Calculated properties

We ran rev-vdW-DF2 on the cleavage of surface-bound acetylacetonate into adsorbed CH3C(O)CHC(CH2)O and one hydrogen adatom on the (321) face of Mo (acac: acetylacetonate) (remark: not checked against measurements) and found that its reaction energy (each species adsorbed separately) is -0.64 eV.

We ran r2SCAN+rVV10//rev-vdW-DF2 on the reaction Zn(hfac)* → Zn* + hfac* on Ru(0001) (hfac: hexafluoroacetylacetonate) (remark: this method puts whole depositions too far uphill) and found that its reaction energy (each species adsorbed separately) is -0.01 eV.